Computed values

r²SCAN+rVV10 run on (001) facet of SnF4, ligand transfer F* + Ga(CH3)3 → CH3* + GaF(CH3)2, which hands CH3 to a top Sn atom (originally bonded to 6 F), 1.65 nm² cell finished: zero-point correction to the transition-state energy (relative to the separated reactants) = 0.08 eV, zero-point correction to the reaction energy (from the separated reactants to the separated products) = 0.04 eV
HSE run on O vacancy in the near-interface region of SiO2 on polar-face 4H-SiC, 3.5 Å into the amorphous SiO2 from interface 1, the Si face, (0001), of 4H-SiC against SiO2, total charge 0, reaction: Si-Si + NH3 → Si-NH2 + H-Si (remark: one path at one site in one model; the bonds that change differ from those named; not checked against measurements) finished: energy of the initial state relative to the neutral site alone and NH3 in the gas = -0.41 eV, energy of the final state relative to the neutral site alone and NH3 in the gas = -0.78 eV
HSE06 on r²SCAN geometries run on amorphous oxide of In and Ga in the atomic ratio 3:1, Ga atom (neighbours O at 1.82, 1.82 and 1.95 Å; nearest metal In at 3.05 Å; 1.74 Å from the defect) with the most spin in its sphere at an O vacancy (charge +1; the missing O was bonded to 2 In and 1 Ga; nearest metals Ga at 1.7 Å, In at 2.3 Å, In at 2.4 Å, In at 3.1 Å and Ga at 3.5 Å) (remark: a learned potential made the glass; this form is never the stable one in HSE06) finished: net s spin on the atom (in its PAW sphere) = 0.093 electrons, net p spin on the atom (in its PAW sphere) = 0.110 electrons, net d spin on the atom (in its PAW sphere) = 0.009 electrons
r²SCAN run on HfZrO4 [Pc], Mg on Hf's site next to Si on Hf's site, polar orthorhombic phase, Hf and Zr in alternate (001) planes, charge -2, C1 symmetry, local vibrational mode: the 2nd highest of 3 finished: share of the mode's kinetic energy (on an O 1.64 Å from the defect's Si) = 0.44, share of the mode's kinetic energy (on the defect's Si) = 0.35, share of the mode's kinetic energy (on an O 1.65 Å from the defect's Si) = 0.13
r²SCAN run on amorphous oxide of Ga and Zn in the atomic ratio 1:1, Ga atom (neighbours O at 1.83, 1.83, 1.86 and 1.86 Å; nearest metal Ga at 3.05 Å; 4.16 Å from the defect) at an O vacancy with one H 3.2 Å away (charge 0; as H on metal; the missing O was bonded to 2 Ga and 1 Zn; the metals nearest to the vacant site are Ga at 1.6 Å, Zn at 1.7 Å, Zn at 2.6 Å, Ga at 3.1 Å and Ga at 3.2 Å) (remark: not checked against measurements; a learned potential made the glass; this method's Ga and In couplings were 30 to 70% too small in two measured radicals; the isotropic part lacks core polarization; this form is never the stable one in HSE06) finished: isotropic ⁶⁹Ga hyperfine coupling = 33.9 MHz, principal ⁶⁹Ga hyperfine value (smallest in size) = 31.9 MHz, principal ⁶⁹Ga hyperfine value (middle in size) = 32.3 MHz, principal ⁶⁹Ga hyperfine value (largest in size) = 37.4 MHz
r²SCAN on HSE06 geometries run on wurtzite GaN, Au in an interstitial position, charge 0, spin 1/2, about C1 symmetry, nucleus: N with 4 Ga at 1.91 to 1.97 Å, 1.91 Å from the atom with the most spin finished: quadrupole coupling eQVzz/h of ¹⁴N = -1.13 MHz, net spin on the atom (in its Voronoi cell) = 0.088 electrons
GGA-PBEsol run on hydroxylated α-cristobalite SiO2(101) (single silanols, 4.9 OH/nm²), band of the O-H stretch of hydrogen-bonded OH bonded to Si (one mode per cell) at the reacting site before the step Hf-O-H* + Ti(OMe)4 → Hf-O-Ti(OMe)3* + MeOH (earlier: HfCl4 binds at O-H and loses Cl as HCl, then H2O replaces the grafted group's Cl with OH, releasing HCl (three times)), 1.6 nm² cell finished: mean length of the stretching bonds = 1.002 Å
r²SCAN run on cubic SrTiO3 (Pm-3m) with Ta/(Ta+Ti) = 12.5% (2.1×10²¹ cm⁻³), periodic array of neutral dopants, at the undoped r2SCAN lattice, site symmetry m-3m (remark: not checked against measurements; forms that distort the whole host were lower) finished: mean nearest-neighbor distance of Ta = 1.959 Å, displacement of Ta from the lattice site = 0.00 Å, mean nearest-neighbor distance of the replaced atom in the undoped host = 1.953 Å
r²SCAN with HSE06 band edges run on rhombohedral LaAlO3 [R-3c, #167], C in an interstitial position, in the growth that favours it most, with chemical potentials relative to the elements of 0 eV for C (remark: a lower state may be missing; not checked against measurements) finished: formation energy with Fermi level in mid gap = 6.85 eV
HSE06 on r²SCAN geometries run on InAlP2:Si (space group P-4m2) with Si substituting 6.25% of P, [Si_P] = 1.4×10²¹ cm⁻³, ordered alloy, periodic array of neutral dopants, at the undoped r2SCAN lattice, no spin-orbit coupling (remark: not checked against measurements) finished: computed band gap of the undoped host = 2.266 eV
LC-ωPBE run on Si DB backed by three Si atoms near the Si(001)/SiO2 interface, interface model 3, 0.8 Å into the Si from interface 2, total charge 0, reaction: Si• + HF → Si-F + H (remark: one path at one site in one model; the released atom ends up bonded, not free; not checked against measurements) finished: forward barrier = 1.30 eV
r²SCAN run on non-crystalline InGaZnO4, O atom (bonded to 1 Ga and 2 Zn; 2.55 Å from the defect) at an O vacancy holding one H (charge -1; as H on metal; the missing O was bonded to 2 In, 1 Ga and 1 Zn; nearest metals In at 1.8 Å, Zn at 1.9 Å, Ga at 2.3 Å, In at 2.6 Å and Zn at 3.0 Å) (remark: not checked against measurements; a learned potential made the glass; it may ionize in a larger cell; metals trap two of the electrons, and in HSE06 such forms are almost never as stable as charge +1; without the cell's charged background, about 0.2 eV higher per unit of positive charge; with the core hole its sign may differ) finished: initial-state O 1s binding-energy shift (relative to its element's mean in the defect-free film) = -0.37 eV, initial-state O 1s binding-energy shift (relative to the same atom without the defect) = -0.09 eV
B3LYP-D4/C-PCM run on first transition state in the aqueous oxidation of the Ge-Ge bond of Ge(GeH3)2(OH)-GeH3 (a cluster model of germanium) by H2O2 with NH3, 3 further explicit waters, etchant at 1 mol/L, its parts already together, multistep oxidation; at this point: Ge-O forms and H transfer finished: Ge-Ge distance (bond to the leaving group) = 2.444 Å, magnitude of the imaginary frequency = 631 cm-1, Ge-O distance (forming bond) = 2.564 Å, angle between the forming bond and the bond to the leaving group = 84 degrees
harmonic transition-state theory on rev-vdW-DF2 run on the reaction CH2NH* → CHNH* + H* on Al/Ru-terminated RuAl(110) (remark: this method missed its lab check on barriers) finished: log10 of the forward rate constant in s⁻¹ (200 °C) = 13.0, log10 of the forward rate constant in s⁻¹ (300 °C) = 13.1, log10 of the forward rate constant in s⁻¹ (400 °C) = 13.1, log10 of the backward rate constant in s⁻¹ (300 °C, per site at unit coverages) = 7.6, log10 of the reaction probability per collision from the gas (300 °C) = 0.0
harmonic transition-state theory on optB88-vdW//rev-vdW-DF2 run on AlCl* → Al* + Cl* on Al/Rh-terminated RhAl(110) with 7.9 P/nm² preadsorbed, 1.01 nm² cell (remark: the same calculation in rev-vdW-DF2 missed its lab check on clean surfaces' barriers; the surface itself rearranges; the layer rearranges into a lower form than its reference; the layer has a lower arrangement that the search missed; the barrier may be too high, as the path starts above the reactants' lowest state; counts from the reactant's rearranged layer; the top may be too high, as its layer is in a higher form than the reactant's; the search may have missed a lower arrangement of the layer) finished: log10 of the forward rate constant in s⁻¹ (200 °C) = -8.0, log10 of the forward rate constant in s⁻¹ (300 °C) = -4.3, log10 of the forward rate constant in s⁻¹ (400 °C) = -1.8
r²SCAN on HSE06 geometries run on h-BN [P63/mmc], Si on B's site next to interstitial H, at the measured lattice, charge +1, spin 1/2, about Cs symmetry, nucleus: N with 1 H at 1.03 Å, 2 B at 1.52 Å and 1 Si at 1.80 Å, 1.8 Å from the atom with the most spin (remark: this charge is never the stable one; in a test radical the isotropic part was over 25% off the all-electron value) finished: isotropic ¹⁴N hyperfine coupling a = 40.1 MHz, axial ¹⁴N hyperfine coupling b (A∥ = a + 2b) = 3.11 MHz
LAK on r²SCAN geometries run on In-Ga-Zn oxide (amorphous, 3:1:1 metal atomic ratio), In atom (bonded to 6 O; 3.72 Å from the defect) at an O vacancy holding one H (charge +1; as H on metal; the missing O was bonded to 2 In, 1 Ga and 1 Zn; nearest metals Ga at 1.7 Å, In at 2.2 Å, In at 2.3 Å, Zn at 2.7 Å and Ga at 3.2 Å) (remark: such values missed their lab check, which had only other elements; a learned potential made the glass; includes a lasting rearrangement of the glass) finished: quadrupole coupling C_Q of ¹¹⁵In = 241 MHz
HSE06-D3(BJ)//r²SCAN+rVV10 with a CCSD(T) cluster correction run on (110) surface of silicon with every outermost atom terminated by a single hydrogen atom, etch step (*Si)(*SiH)SiF2 + HF(g) + NH3(g) → (*Si)SiF3 + *SiH2 + NH3(g) (HF breaking the Si-Si chain bond, with NH3 as the proton's relay; once the site has reacted with 1 HF), 1.25 nm² cell (remark: r2SCAN+rVV10 missed its lab check on barriers) finished: activation barrier (from the adsorbed state) = 0.96 eV
r²SCAN run on zinc-blende CdTe, substitutional Ag impurity at the Cd site paired with a substitutional P impurity at the Te site, charge +2, Cs symmetry (remark: the structure may be metastable in r2SCAN) finished: bond length P-Ag (at the defect, 64-site cell, one k-point) = 2.333 Å, net spin moment = 0 μB
rev-vdW-DF2 run on the reaction H2O* → OH* + H* on Mo(110) precovered with 2.3 acac per nm², 1.75 nm² cell, acac: acetylacetonate (remark: this method missed its lab check on clean surfaces' barriers; the layer rearranges into a lower form than its reference; the layer has a lower arrangement that the search missed; the barrier may be too high, as the path starts above the reactants' lowest state) finished: reverse activation barrier from the separately adsorbed products = 1.76 eV
LAK with a full core hole on r²SCAN geometries run on non-crystalline Ga2O3, O atom (neighbours Ga at 1.81 Å (which has 4 O), Ga at 1.85 Å (5 O), Ga at 1.96 Å (3 O); 2.5 Å from the defect) at an O vacancy (charge 0; the missing O was bonded to 2 Ga; nearest metals Ga at 1.4 Å, Ga at 1.6 Å, Ga at 2.7 Å, Ga at 3.6 Å and Ga at 3.6 Å), 1 eV broadening, energy scale calibrated to ZnO's measured peak (remark: such values missed their lab check; a learned potential made the glass) finished: onset of the O K-edge absorption (where the cross-section reaches 0.25 Mb) = 533.04 eV, centroid of the O K-edge absorption (over 528 to 548 eV) = 539.14 eV, peak energy of the O K-edge absorption (1st of 3 peaks) = 534.2 eV, peak energy of the O K-edge absorption (2nd of 3 peaks) = 536.2 eV, peak energy of the O K-edge absorption (3rd of 3 peaks) = 544.2 eV
r²SCAN run on NbN [P-6m2], Ca migration by the vacancy mechanism, on Nb's site, paired with a vacancy of Nb (remark: a structure wasn't relaxed in its final electronic state) finished: Bader charge of Ca (at the transition state) = 1.29 e, magnetic moment of Ca (at the transition state) = 0.08 μB, relaxation volume (at the transition state) = 1.8 Å³, shortest Ca-N distance (at the transition state) = 2.28 Å, shortest Ca-Nb distance (at the transition state) = 2.88 Å
r²SCAN+rVV10 run on pristine (111) facet of bixbyite-phase In2O3, etch step Br2(g) → Br (on 1 O) + Br (on 2 In) (Br2 breaking its Br-Br bond), 1.78 nm² cell finished: highest occupied level of the slab (before the step, relative to vacuum) = -6.52 eV, lowest unoccupied level of the slab (before the step, relative to vacuum) = -5.13 eV, change in the cell's outward dipole (at the transition state, from the surface before the step) = -0.18 e Å
RPBE//rev-vdW-DF2 run on reaction Al(CH3CH(CH2)CH3)2Br* → Al(CH3CH(CH2)CH3)2* + Br* on Al-terminated D023-ZrAl3(110) (remark: a lower path, on which other bonds change too, may exist) finished: activation barrier from the adsorbed reactant = 0.17 eV, energy of the transition state relative to the gas-phase reactant = -0.04 eV
HSE06 on r²SCAN geometries run on In-Ga-Zn oxide (amorphous, 2:1:1 metal atomic ratio), O atom (bonded to 1 In, 1 Ga and 1 Zn; 3.40 Å from the defect) at an O vacancy with one H 3.7 Å away (charge -1; as H on metal; the missing O was bonded to 1 In, 1 Ga and 1 Zn; the metals nearest to the vacant site are In at 2.2 Å, In at 2.6 Å, Ga at 3.3 Å, Zn at 3.6 Å and Ga at 3.8 Å) (remark: such values missed their lab check; a learned potential made the glass; it may ionize in a larger cell; metals trap two of the electrons, and in HSE06 such forms are almost never as stable as charge +1; includes a lasting rearrangement of the glass) finished: quadrupole coupling C_Q of ¹⁷O = 4.08 MHz
DFT-LDA run on polar Pca2₁ phase of Hf0.5Zr0.5O2 with 6.25 cat.% Ba and 6.25 cat.% W, stress-free, one quasi-random Hf14Zr14Ba2W2O64 cell, single domain, axis 1 the long one and 3 along the polarization as counted from fluorite (remark: not checked against measurements) finished: piezoelectric constant e33 = -1.96 C/m², piezoelectric constant e31 = -1.79 C/m², piezoelectric constant e32 = -1.44 C/m², piezoelectric constant e15 = -0.18 C/m², piezoelectric constant e24 = 0.85 C/m²
RPBE on r²SCAN geometries run on V2N [P-31m], dissolved Ta, rich limits set by the pure elements or spontaneous vacancies, ignoring other compounds (remark: the same calculation in r2SCAN missed its lab check) finished: equilibrium activation energy of diffusion by V vacancies, from its most stable site (V-rich) = 4.96 eV, equilibrium activation energy of diffusion by V vacancies, from its most stable site (N-rich) = 3.69 eV
r²SCAN+rVV10//rev-vdW-DF2 run on reaction H2* → 2 H* on Ru(10-15) precovered with 1.2 cymene per nm², 1.69 nm² cell, cymene: p-cymene (remark: the same calculation in rev-vdW-DF2 missed its lab check on clean surfaces' barriers; the clean surface's value is doubtful; the clean surface's cell may differ in width; the top lies below the separated reactants or products) finished: energy of the transition state less that on the clean surface, both relative to the gas = -0.34 eV
r²SCAN on r²SCAN+rVV10 geometries run on amorphous Al2O3 with 7.2 F per nm², Cl atom (bonded to Cl, and to Al of the surface) of intact adsorbed Cl2, coverage 0.90 per nm² (remark: one small patch, and a learned potential made the glass; the surface is metastable, as it has a lower form) finished: Bader charge of Cl (ground state) = -0.10 e
r²SCAN+rVV10 run on bare (111)-oriented Ir, band of the twist of CH2 bonded to two Ir (one mode per cell) at the reacting site after the step Me* → CH2* + H* (earlier: Me is adsorbed alone), 1.0 nm² cell (remark: such values missed their lab check in r2SCAN+rVV10; other bonds also changed, which the equation doesn't show; the product may have lower forms) finished: harmonic wavenumber = 646 cm-1, harmonic wavenumber with D in place of H = 459 cm-1
rev-vdW-DF2 run on bare Ta(110), ordered monolayer of the phosphonic acid C10H6F17O3P (R-PO(OH)2 → RPO3* + H2, R = 1H,1H,2H,2H-perfluorodecyl), 3.72 molecules per nm², 2 per cell finished: number of gauche bonds in the tails = 2 per cell, mean number of bonds to the surface = 5 per molecule, mean bond length from the molecule's O to the surface's Ta = 2.25 Å
optB86b-vdW on r²SCAN geometries run on cubic C1 Ta1 [Fm-3m, #225], substitutional Pd impurity at the Ta site (remark: not checked against measurements) finished: solution energy (against bulk Pd and bulk Ta) = 4.69 eV